DFT results

RPBE ΔSCF on r2SCAN+rVV10 geometries gives a C atom (bonded to 3 C and Ru) of intact adsorbed Ru(EtCp)2 on clean RuAl(110) (surface concentration Γ = 1.00 nm⁻²) (remark: its lab check passed, but had no case like this; partly dissociated, with a bond stretched by over 18%; at best metastable, as a reacted form is lower) an E_B(C 1s) (E_F = 0, calibrated to one experimental line) of 284.61 eV.

r2SCAN ΔSCF on r2SCAN+rVV10 geometries gives a C atom (in CO; bonded to O, and to 2 W of the surface) of reacted CoCp(CO)2 (split into C6H5CoO (on W) and CO (on W)) on bare W(110) (coverage 0.88 per nm²) (remark: not checked against measurements; other products may be lower) a C 1s core-level shift relative to C bonded to O and Co in gas-phase CoCp(CO)2, after adding the work function of the adsorbate-free surface of -2.74 eV, an initial-state part of the C 1s shift (relative to C bonded to O and Co in gaseous CoCp(CO)2, after adding the adsorbate-free surface's work function) of 0.44 eV and a final-state (screening) part of the C 1s shift (relative to C bonded to O and Co in gaseous CoCp(CO)2, after adding the adsorbate-free surface's work function) of -3.18 eV.

HSE06 on r2SCAN geometries predicts that an In atom (bonded to 5 O; 3.43 Å from the defect) at interstitial H (charge +1; as a hydroxyl; nearest metals In at 2.4 Å, In at 2.6 Å, Ga at 2.9 Å, Ga at 3.0 Å and Zn at 3.2 Å) in low-density a-InGaZnO₄ model with ρ = 5.24 g·cm⁻³ (remark: such values missed their lab check, which had only other elements; a learned potential made the glass) has an indium-115 quadrupolar coupling C_Q of -142 MHz.

r2SCAN + Boltzmann transport with a constant mean free path gives AgAuCd₂ in Fm3̄m (r2SCAN-optimized geometry) (remark: this method missed its lab check; the lattice has imaginary phonons at 295 K in one or more functionals) a low-field Hall coefficient R_0 at T = 295 K of 0.550 ×10⁻¹⁰ m³/C.

optB86b-vdW on r2SCAN geometries gives In on Al's site in CuAl2 in I4/mcm (remark: not checked against measurements) an E_sol(In), μ_In = E_bulk(In), μ_Al = E_bulk(Al) of 0.64 eV.

r2SCAN with semicore states gives a Zn atom (bonded to 4 O at 1.93 to 2.08 Å) in amorphous oxide with a metal composition of In:Ga:Zn = 2:1:2 (melt-quench model no. 3, without defects) (remark: such values missed their lab check; a learned potential made the glass; the sign means little, as η is near 1) a zinc-67 quadrupolar coupling C_Q of -26.8 MHz.

PBE0-D3(BJ)//ωB97X-D3(BJ) predicts that gaseous Sn(NHMe)(NEtMe) (name: (ethylmethylamido)(methylamido)tin) (remark: not checked against measurements) has a first vertical ionization energy of 7.40 eV, an adiabatic ionization energy of 7.01 eV, an AEA of 0.32 eV and a vertical detachment energy (VDE) of the anion of 0.69 eV.

RPBE//r2SCAN+rVV10 gives the reaction AsH3(g) → AsH2* + H* (dissociative adsorption) at the two atoms of one dimer (bare Ge and bare Ge) on clean Si(001)-2×1 (2.36 nm² cell) (remark: not checked against measurements) an E(product) − E(separated reactants) of -1.10 eV.

r2SCAN+rVV10 gives a freestanding (111)-oriented monoclinic HfO₂ (P21/c) thin film with a thickness of 5 cation layers (3 NH₃(ads) per side per cell, cell area 49 Å²) (remark: not checked against measurements) an avg. M–NH₃ bond length (surface NH₃, bound to 1 cation) of 2.37 Å, a mean Bader charge of surface μ_1-NH₃ of 0.04 e, an average metal–oxygen bond distance for surface O bonded to 2 cations of 2.05 Å, an average Bader charge on surface O atoms bonded to 2 cations of -1.31 e, an average metal–oxygen bond distance for surface O bonded to 3 cations of 2.13 Å and an average Bader charge on surface O atoms bonded to 3 cations of -1.32 e.

a collision-limit estimate on ωB97M(2)//PBE0-D3(BJ) with Lindemann falloff gives the gas-phase reaction Al(N(CH3)2)F2 → Al(N(CH3)2)F + F (remark: not checked against measurements) a log10 of the upper limit to the rate constant in s⁻¹ at 300 °C in 100 Pa of N₂ of -41.5.

r2SCAN+rVV10 gives the reaction [C6H17N2Si]* + Ru(C6H6)(chd) → [C6H17N2Si]Ru(C6H6)* + chd (Ru(C6H6)(chd) = (benzene)(1,3-cyclohexadiene)ruthenium) at a full inhibitor layer of bis(dimethylamino)dimethylsilane (bound by SiMe2(NMe2)2 → SiC6H17N2* + ½ H2; 1.9 per nm²) on Ru(0001) (clean surface) (slab cell with a surface area of 1.57 nm²) (remark: not checked against measurements) an E(separated products) − E(separated reactants) of 2.36 eV.

DFT (r2SCAN) predicts that an In atom (bonded to 6 O; 3.59 Å from the defect) at interstitial H (charge -1; as H on metal; nearest metals Zn at 1.6 Å, Zn at 1.8 Å, In at 2.2 Å, Zn at 2.6 Å and Zn at 3.4 Å) in amorphous In-Zn oxide (In:Zn = 1:3) (remark: such values missed their lab check, which had only other elements; a learned potential made the glass; usually not the lowest form at this charge; includes a lasting rearrangement of the glass) has an indium-115 quadrupolar coupling C_Q of 126 MHz and an asymmetry η_Q of the quadrupole coupling tensor of 0.69.

DFT (r2SCAN) gives substitutional Re on the Pt site at the (111) intrinsic stacking fault in Pt (platinum) in Fm3̄m a rhenium Bader net charge at the nearest site to the fault plane of 0.99 e, a nearest-neighbor distance of Re on the site nearest the fault plane of 2.737 Å, a Bader charge on Re in the bulk-like region far from the fault of 1.00 e, a nearest-neighbor distance of Re far from the fault of 2.731 Å and a ΔV_rel at a site remote from the fault plane of -1.1 Å^3.

RPBE on r2SCAN+rVV10 geometries gives one Cs atom on free-standing graphene with a divacancy whose 4 rim atoms are replaced by O (remark: the same calculation in r2SCAN+rVV10 missed its lab check) an E_bind at the most favourable binding site, free-atom reference, positive when bound of 1.25 eV, an E_TS (through-sheet penetration, free atom = 0) of 4.46 eV, an energy change from an adatom on the pristine sheet to the most stable site of -0.16 eV and an energy of the penetration transition state referenced to the adatom on the pristine sheet of 5.56 eV.

r2SCAN+rVV10 gives a lone Al ad-atom on Mo(110) (remark: this method missed its lab check on barriers) an activation energy for adatom hopping along the easiest direction of 0.500 eV.

TASK on r2SCAN geometries gives Si (Fd-3m) with Sb on 0.463% of the Si sites (2.3×10²⁰ cm⁻³) (periodic array of neutral dopants, at the undoped r2SCAN lattice, no spin-orbit coupling) (remark: not checked against measurements) a number of delocalised electrons contributed per dopant of 1.

r2SCAN+rVV10 predicts that a free-standing (0001) film of 10 cation layers cut from wurtzite (P63mc) AlN (2×2 cell, with 1 × (N³⁻ added on the positive face and N³⁻ taken off on the negative face) per 33 Å² cell) (remark: not checked against measurements; unsure, as the film's gap is nearly or fully closed in r2SCAN+rVV10; rough) has a triplet energy relative to the singlet of 0.8 eV.

r2SCAN+rVV10 gives antipolar orthorhombic (Pbca) HfO2 with Gd on 6.25% of the cation sites and compensating vacancies on 1.56% of the O sites (stress-free, one quasi-random Hf30Gd2O63 cell) (remark: not checked against measurements; 4f levels left out) a calculated VBM–CBM gap (counting any defect levels) of 4.45 eV.

TASK gives interstitial O near the interface of amorphous Al2O3 on amorphous InGaZnO4 (5.3 Å into the amorphous InGaZnO4 from interface 2, bonded to 1 Ga + 1 O + 1 Zn at charge +2, bonded to 1 Ga + 2 In at charge -2) (remark: one site in one model; the glass itself may hold the carrier; the same calculation in HSE06 missed its lab check) a thermodynamic transition level ε(+1/0) relative to the valence band maximum of amorphous InGaZnO₄ of 0.58 eV.

PBE0-D3(BJ)//ωB97X-D3(BJ) gives the gas-phase dissociative electron attachment e⁻ + ZnMe2(NH3) → ZnMe(NH3) + CH3⁻ (remark: not checked against measurements) a 0 K thermochemical threshold energy of 3.14 eV.

PBE0-D3(BJ) predicts that the gas-phase reaction Mg(acac)2(SMe2) → Mg(acac)2 + Me2S (acac: acetylacetonato) has a Mg-L bond length in the reactant (L = leaving ligand, bound through S) of 2.684 Å, a sum of Wiberg-Mayer bond orders to the leaving ligand of 0.12, a relaxed force constant of the dissociating bond of 31 N/m, a Bader fragment charge of the leaving ligand before dissociation of 0.02 e and an electronic dissociation energy with fragments kept at their geometries in the reactant of 72 kJ mol⁻¹.

PBEsol at r2SCAN's lattice gives a pair made of the tin vacancy and a hydrogen interstitial defect in rutile tin dioxide (charge -3, C1 but nearly Cs symmetry, local vibrational mode: the highest of 3 found about its light atoms, mainly a stretch of O-H) (remark: further local modes may be missing) a harmonic wavenumber ν̃ of 3349 cm-1.

r2SCAN+rVV10//rev-vdW-DF2 predicts that WO2Cl adsorbed on Si-terminated tetragonal WSi2(112) (remark: the same calculation in rev-vdW-DF2 missed its lab check) has an adsorption energy ΔE_ads (exothermic negative) of -5.24 eV and an E_f (vs. W(s), HCl(g), H₂O(g), H₂(g)) of -3.24 eV.

HSE06 (relaxed in HSE06) gives an O vacancy binding two H atoms in amorphous In-Ga-O (In:Ga = 1:5) (remark: a learned potential made the glass; not checked against measurements; the RPA puts such levels lower in energy) a spread (1σ) of the +2/0 defect transition level over sites of 0.25 eV and a site-to-site variation (standard deviation) of the +2/0 level, after any energetically favourable hop at each charge of 0.27 eV.

r2SCAN+rVV10 gives an inhibitor layer of butylamine (bound by BuNH2 → C4H10N* + ½ H2) on clean TiN(100) (slab cell with a surface area of 1.78 nm²) (remark: this method missed its lab check on layers' densities and losses) a ΔE_rxn per added molecule, 3.9 → 4.5 nm⁻² of -0.85 eV, a ΔE_rxn per added molecule, 4.5 → 5 nm⁻² of -1.12 eV and a ΔE_rxn per added molecule, 5 → 5.6 nm⁻² of -1.02 eV.

HISS gives hydrogen interstitial near the interface between monoclinic ZrO₂(001) and amorphous SiO₂ (within amorphous SiO₂, 0.9 Å off interface 1, attached to 1 O in charge state q = +1, to 1 Si in charge state q = -1) (remark: one site in one model; includes a wider rearrangement of the stack; its depth differs with its charge; the same calculation in HSE06 missed its lab check) a trap energy above the monoclinic ZrO₂ valence band, +1/-1 transition of 5.01 eV.

scalar-relativistic MP2 gives a neutral Ar atom interacting with a neutral Mn atom in vacuum (head-on approach along the lowest potential curve found, at the stated c.m. energy) (remark: not checked against measurements) a distance of closest approach at 1000 eV of 0.4805 Å and a distance of closest approach at 3000 eV of 0.3212 Å.

PBE0-D3(BJ)//ωB97X-D3(BJ) gives gaseous HfF3 (name: hafnium trifluoride) (remark: not checked against measurements) a first vertical ionization energy of 8.46 eV, an adiabatic ionization energy of 8.05 eV, a vertical electron affinity of 1.15 eV, an AEA of 1.12 eV and a vertical detachment energy (VDE) of the anion of 1.24 eV.

DFT (PBEsol) predicts that non-polar orthorhombic (Pbcn) HfO2 with Al on 6.25% of the cation sites and compensating vacancies on 1.56% of the O sites (clamped to the polar phase's (111) plane at +2% biaxial strain, in its own lowest orientation, one quasi-random Hf30Al2O63 cell) (remark: not checked against measurements) has a pseudocubic lattice parameter, shortest axis of 4.980 Å, a b_pc (a_pc ≤ b_pc ≤ c_pc) of 5.144 Å and a longest cell edge in the pseudocubic setting of 5.522 Å.

PBEsol ΔSCF on r2SCAN geometries predicts that an arsenic-vacancy complex in Si (silicon) (charge +1, atom: As with 3 Si at 2.41 Å, part of the defect) (remark: such values missed their lab check; one k-point can split like atoms by about 0.3 eV) has a ΔE_B(As 3d) relative to As_Si (q = +1) of -0.95 eV.

r2SCAN-D4//ωB97X-D3(BJ) gives the gas-phase ion-pair formation e⁻ + MeCH=NH → CH3CHN⁺ (rearranged) + H⁻ + e⁻ (parent molecule: ethanimine) (remark: not checked against measurements) a 0 K thermochemical threshold energy of 9.53 eV.

r2SCAN+rVV10 gives dicarbonyl(methylcyclopentadienyl)(nitrosyl)molybdenum adsorbed on methylated a-SiO₂ representing SiOCH, with surface densities of 2.8 nm⁻² for Si-CH₃ and 1.4 nm⁻² for OH (slab cell with a surface area of 1.45 nm²) (remark: not checked against measurements; one patch of a glass that a learned potential made; the slab may have a lower form) an E_ads of the molecule (negative = bound) of -0.83 eV.